Simulation summary

| Formula | Symmetry | System | Functional | Remark | Result | measured |
|---|---|---|---|---|---|---|
| SiGe3N4O2 | P1 | - | r2SCAN meta-GGA | - | crystallographic density Dx 4.168 g/cm^3; avg. NN distance rNN 1.730 Å; cell parameter a 5.055 Å; unit-cell edge length b 5.423 Å; lattice parameter c 5.430 Å; average distance between Ge and its 4 nearest neighbours 1.812 Å | - |
| LiPd2Sb | Fm-3m | neutral Li-on-Pd antisite, 32-atom cell, from the pure elements | DFT (PBE) | - | defect formation energy -0.12 eV | - |
| AuCuFe2Bi2 | P-4m2 | - | AM05 | - | electronic density of states near the Fermi level (within about 0.2 eV) 0.986 states/eV per atom; spin polarization ratio near the Fermi energy -56.30 %; highest spin moment of any atom 2.590 μ_B | - |
| sulphur | P3121 | substitutional Sb (Sb_{S}), 1 in 27 | PBE0@PBE | - | calculated E_LUMO − E_HOMO 2.326 eV; total magnetic moment per cell 1 μ_B; highest spin moment of any atom 0.291 μ_B | - |
| TaRe | Cmmm | Ta-site Sc (Sc_{Ta}), 1 in 16 | DFT (PBE) | - | electronic density of states near the Fermi level (within about 0.4 eV) 0.495 states/eV per atom | - |
| C | Fd-3m | (111) surface, 18.5 Å film, hydrogen-capped | PBE0@PBE | - | calculated minimum vertical band gap 3.868 eV | bulk C (diamond, Fd-3m): smallest direct gap 7.4 eV (single crystal, 300 K, type IIa, optical) |
| t-zirconium dioxide | - | (100) face, 5.4 Å film | r2SCAN meta-GGA | - | calculated VBM–CBM gap 3.04 eV | bulk ZrO2 (tetragonal, P42/nmc): band gap 5.8 eV |
| Mg5S4Te | I-4m2 | (100) face, 4.1 Å film | DFT (PBEsol) | - | surface formation energy 0.46 J/m² | - |
| BaSrZrTiO6 | Pmm2 | - | SevenNet-0 (machine-learned potential) | doubtful: the cell and its end members may not have kept one structure | alloy formation enthalpy from the P4mm parent compounds Ba2ZrTiO6 and Sr2ZrTiO6 3.028 meV per atom | - |
| EuSrO2 | P4/mmm | (110) face, 10.3 Å film | DFT (PBE) | - | avg. NN distance rNN 2.466 Å; slab thickness d between the centres of the outermost atoms 7.840 Å; shortest interatomic distance 2.361 Å | - |
| tetrataenite (NiFe) | - | (101) face, 12.1 Å film | EAM (force field) | - | surface formation energy 1.76 J/m² | - |
| TaWSe4 | P-6m2 | Nb substituting for Ta, 1 in 4 | RPBE | - | electronic density of states near the Fermi level (within about 0.4 eV) 0.365 states/eV per atom | - |
| Na2AgCu3Cl6 | P31m | - | PET-OMat-S (machine-learned potential) | - | VRH shear modulus G 6.81 GPa; VRH-averaged elastic modulus E 19.06 GPa; largest normal-mode wavenumber at the simulation cell's Brillouin-zone center 238.4 1/cm; alloy formation enthalpy from the P3m1 parent compounds AgCuCl2 and NaCuCl2 -5.133 meV per atom | - |
| In2GaAlN4 | Cm | (010) surface, 6.7 Å film | HSE06@PBE | - | calculated minimum vertical band gap 1.930 eV | - |
| InGaB2N4 | I-4 | - | PET-OMat-S (machine-learned potential) | - | average volume per atom 9.1 Å3/atom | - |
| Ag5NiSn2 | Pmm2 | - | DFT-LDA | - | cell parameter a 4.565 Å; unit-cell edge length b 5.713 Å; lattice parameter c 5.098 Å | - |
| CdZnSiO4 | I212121 | neutral interstitial Si (Si_{i}), 28-atom cell, from the pure elements | PET-OMat-S (machine-learned potential) | - | defect formation energy 2.80 eV | - |
| In2AlSb2As | Imm2 | - | DFT (PBEsol) | - | cell parameter a 4.403 Å; unit-cell edge length b 13.28 Å; lattice parameter c 6.217 Å; crystallographic density Dx 5.255 g/cm^3; avg. NN distance rNN 2.612 Å; shortest interatomic distance 2.538 Å | - |
| PbGeCSi | R3m | neutral vacant C site (Va_{C}), 28-atom cell, from the pure elements | DFT (PBE) | - | defect formation energy -1.13 eV | - |
| In3Al2P4As | Cm | neutral vacant In site (Va_{In}) (next to 1 As and 3 P), 30-atom cell, from the pure elements | DFT-LDA | doubtful | defect formation energy 3.60 eV | - |
| ScMn2S3 | Immm | - | DFT (PBEsol) | - | crystallographic density Dx 4.217 g/cm^3; avg. NN distance rNN 2.531 Å; cell parameter a 3.626 Å; unit-cell edge length b 5.087 Å; lattice parameter c 10.72 Å; average distance between Sc and its 6 nearest neighbours 2.565 Å | - |
| CsFe2As2 | I4/mmm | (101) surface, 3.6 Å film | PW91 | doubtful: it includes the strain energy of another functional's geometry | surface formation energy 0.74 J/m² | - |
| PbCdSSe | R3m | Bi substituting for Pb, 1 in 7 | PBE+D3(BJ) | - | calculated width of the largest electronic gap close to EF 0.582 eV; calculated E_LUMO − E_HOMO 0.000 eV | - |
| w-boron nitride | P63mc | B-site Ti (Ti_{B}), 1 in 24 | DFT (PBEsol) | doubtful | total magnetic moment per cell 1 μ_B | - |
| LiRuGa2 | Fm-3m | Li-site Ag (Ag_{Li}), 1 in 8 | DFT (PBE) | - | cell parameter a 6.092 Å; mean distance between the dopant and its 8 nearest neighbours 2.730 Å; relative variation of the volume per atom 1.076 % | - |
| luzonite AlGa3As4 | P-43m | - | PBEsol+D3(BJ) | - | largest normal-mode wavenumber at the simulation cell's Brillouin-zone center 371.1 1/cm; alloy formation enthalpy from the F-43m parent compounds GaAs and AlAs 2.878 meV per atom | - |
| Al3B2P5 | Cm | P-site S (S_{P}) (next to 1 Al and 3 B), 1 in 15 | DFT (PBE) | doubtful: the moment doesn't fit the electron count, so bands are partly filled on this k-mesh | calculated width of the largest electronic gap close to EF 0.577 eV; calculated E_LUMO − E_HOMO 0.000 eV | - |
| Sb2S2BrI | - | I-site Se (Se_{I}) in a sheet, 25% Se | DFT (PBE) | - | calculated width of the largest electronic gap close to EF 1.540 eV; calculated E_LUMO − E_HOMO 0.028 eV | - |
| TiWCS | P-6m2 | W-site Mo (Mo_{W}), 1 in 8 | PET-OMAD-S (machine-learned potential) | - | substitution energy E_sub -0.55 eV | - |
| Ge3N4 | - | (0001) film, about 8 Å thick, with P for the outermost N | PBE0@PBE | - | calculated VBM–CBM gap 2.81 eV | - |
| Li4AgCuSb2 | R3m | (11-20) face, 6.9 Å film | r2SCAN+D4 | - | ionization potential (IP) 3.50 eV | - |
| chromium silicon telluride | R-3 | freestanding sheet, 1 layer | rev-vdW-DF2 | - | electron band mass 0.64 m_0 | - |